First-principles data

At the DFT-LDA level, a neutral bromine-site vacancy (next to 3 Ge) in a sheet of Br6 Ge2 Pb1 (simulation box of 27 atoms) shows a work function of 5.07 eV. At the r²SCAN level, a (110)-oriented surface of Mo8 Ru1 [No. 139] (19.8 Å thick layer) shows a work function of 4.78 eV. According to GGA-PBEsol, a (100)-oriented surface of La1 Ni1 P2 Rh1 [No. 129] (6.1 Å thick layer) has a work function of 3.81 eV. According to GGA-PBEsol, a (100)-oriented surface of Pt2 Rh1 Zn1 [No. 139] (7.7 Å thick layer) has a work function of 5.19 eV.